r2SCAN meta-GGA run on Cs2MoO2F4 (Cmc21) finished: atomic volume = 19 Å³/atom
r2SCAN+rVV10 run on Fr3Am2Cl8 (P-1) finished: atomic volume = 36 Å³/atom
r2SCAN meta-GGA run on Mg2Ag7Al2 (Imm2) finished: atomic volume = 17 Å³/atom
r2SCAN meta-GGA run on Lu5Pd2In4 (Pbam) finished: atomic volume = 23 Å³/atom
r2SCAN+rVV10 run on Y5SbS5 (C2/m) finished: atomic volume = 25 Å³/atom
r2SCAN+rVV10 run on KLi2SbI6 (R-3) finished: atomic volume = 39 Å³/atom
r2SCAN meta-GGA run on CaMg6Si2 (P4/mmm) finished: atomic volume = 22 Å³/atom
r2SCAN meta-GGA run on Sc5Ir4Ga (P4/mmm) finished: atomic volume = 17 Å³/atom